Task: estimate the DFT (LDA) result for W2Mo5(101) surface (space group I4/mmm) (9.3 Å film) (remark: doubtful).
Answer: mean density of states in a window of roughly ±0.2 eV centred on EF 0.818 states/eV per atom

Q: What does DFT (r2SCAN) give for Co substituting for Ni in Hf2TiNi4Si4 (space group Immm) (1 in 12)?
A: The lattice parameter along the a axis is 3.809 Å, the lattice constant b is 6.274 Å, the unit-cell parameter c is 12.47 Å, the doped-site bond distance d_avg, averaged over the 10 nearest neighbours is 2.531 Å and the relative change in mean atomic volume is -0.129 %.

Q: What does DFT (r2SCAN) give for F substituting for N (next to 6 Ta) in Ta2VN3 (space group P-6m2) (1 in 12)?
A: The substitution energy is 2.63 eV.

As measured, undoped Cu2ZnSiSe4 (wurtz-stannite, Pmn21) has a band gap of 2.2 eV (300 K, indirect).
Q: What does hybrid DFT (HSE06) give for a neutral Zn-on-Si antisite in Cu2ZnSiSe4 (space group I-42m) (32-atom cell)?
A: The theoretical maximum bandgap in the neighbourhood of the Fermi energy is 1.165 eV, the theoretical occupied-unoccupied gap is 0.000 eV, the total magnetization of the cell is 2 μB and the max. atomic spin moment ms is 0.121 μB.

Task: estimate the DD-RSH-CAM result for Na2MgH4Se2O10 (space group P-1).
Answer: theoretical maximum bandgap in the neighbourhood of the Fermi energy 9.066 eV and theoretical occupied-unoccupied gap 9.066 eV

Task: estimate the PET-MAD-S 1.6 (machine-learned potential) result for ScGa2F9 (space group P-3m1).
Answer: E_form -3.35 eV/atom

Q: What does DFT (r2SCAN) give for Hf4TaSb4 (space group I4/m)?
A: The theoretical energy band gap is 0.00 eV.

Q: What does r2SCAN+rVV10 give for NiSnSb(100) surface (space group Pmn21) (10.3 Å film)?
A: The work function Φ is 4.49 eV.

Q: What does DFT-PBEsol give for a neutral H interstitial in Sc3Zn2Ga (space group P4/mmm) (24-atom cell)?
A: The mean density of states in a window of roughly ±0.4 eV centred on EF is 0.664 states/eV per atom.

Task: estimate the HISS+SOC result for a thin film exposing the (001) face of Mg2Zr2Zn (about 10 Å thick (on the ordered crystal's own axes), with Hg for the outermost Mg).
Answer: theoretical energy band gap 0.00 eV

Task: estimate the r2SCAN+SOC result for a neutral Pd vacancy defect in Ba6RhPd (space group C2/m) (32-atom cell, from the pure elements) (remark: doubtful: it includes the strain energy of another functional's geometry).
Answer: formation energy E_f 1.16 eV

Q: What does DFT-PBEsol give for K2Pb2AsSb(11-20) surface (space group P3m1) (4.4 Å film)?
A: The E_surf is 0.31 J m⁻².

Q: What does SevenNet-l3i5 (machine-learned potential) give for Pd2TeSe6 (space group P-31m)?
A: The average volume per atom is 22.2 Å3/atom.

Task: estimate the DFT (LDA) result for Na2PbMnBr6 (space group R3).
Answer: theoretical maximum bandgap in the neighbourhood of the Fermi energy 2.074 eV and theoretical occupied-unoccupied gap 2.074 eV

Task: estimate the DFT (LDA) result for Ag2SiS3 (space group Cmc21).
Answer: frequency of the lowest Γ-point optical mode (negative values denote imaginary frequencies) 32.22 cm-1

Task: estimate the PET-OMAD-S (machine-learned potential) result for a neutral Pd-on-Te antisite (5-fold site) in LaPd6Te2 (space group Cm) (36-atom cell, from the pure elements).
Answer: formation energy E_f 2.56 eV

Q: What does hybrid DFT (HSE06) give for Hf2N2Se(100) surface (space group Immm) (12.4 Å film)?
A: The ionization potential (IP) is 4.33 eV.

Task: estimate the hybrid DFT (HSE06) result for Si4GeCSn2 (space group Pm).
Answer: theoretical energy band gap 0.00 eV

Q: What does vdW-DF2 give for TiCoNi2Al2 (space group Cmmm) (remark: doubtful: it includes the strain energy of another functional's geometry)?
A: The E_form is -0.51 eV/atom.

Q: What does DFT-PBEsol give for a neutral Te vacancy defect (5-fold site) in CaLa6Te8 (space group I4/mmm) (30-atom cell)?
A: The mean density of states in a window of roughly ±0.4 eV centred on EF is 0.562 states/eV per atom.

Q: What does DFT (r2SCAN) give for La2Ir4GeSi3 (space group P-4m2)?
A: The lattice parameter along the a axis is 4.227 Å and the unit-cell parameter c is 9.990 Å.

Task: estimate the BLYP result for Pt on the Al site (site 1 of 2) in D022 VAl3 (1 in 27).
Answer: mean density of states in a window of roughly ±0.4 eV centred on EF 0.467 states/eV per atom

Q: What does DFT (LDA) give for ScGeSbTe4 (space group Cm) (remark: doubtful: it includes the strain energy of another functional's geometry)?
A: The E_form is -0.38 eV/atom.

Task: estimate the hybrid DFT (HSE06) result for Y2Sc2CSn2(100) surface (space group I4/mmm) (11.2 Å film).
Answer: theoretical energy band gap 0.00 eV

Q: What does DFT (r2SCAN) give for a neutral Rh vacancy defect in CaMg2Rh (space group Cmcm) (32-atom cell, from the pure elements)?
A: The formation energy E_f is 1.48 eV.

Q: What does rVV10 give for Al on the Ge site in CrCoGe (space group P63/mmc) (1 in 12)?
A: The mean density of states in a window of roughly ±0.4 eV centred on EF is 1.070 states/eV per atom, the spin polarisation near the Fermi level is 14.32 %, the total magnetization of the cell is 30.1 μB and the max. atomic spin moment ms is 2.018 μB.

Task: estimate the WC result for Cd2Zn2Se3Te (space group Pm) (remark: doubtful: it includes the strain energy of another functional's geometry).
Answer: E_form -0.54 eV/atom

Q: What does hybrid DFT (HSE06) give for Mg2Ga(10-10) surface (space group R32) (9.2 Å film)?
A: The theoretical energy band gap is 0.00 eV.

Task: estimate the SevenNet-l3i5 (machine-learned potential) result for Hg substituting for Cd in Mg3CdO4 (space group Cmmm) (1 in 4).
Answer: substitution energy 2.29 eV

Task: estimate the rVV10 result for SnPtS3Te (space group Cm).
Answer: mean density of states in a window of roughly ±0.4 eV centred on EF 0.232 states/eV per atom

Task: estimate the hybrid DFT (HSE06) result for YNiGe2(100) surface (space group Cmcm) (10.1 Å film).
Answer: mean density of states in a window of roughly ±0.2 eV centred on EF 0.427 states/eV per atom

Task: estimate the PBEsol+DMFT result for Rb3RhF6 (space group P-3m1).
Answer: theoretical energy band gap 3.79 eV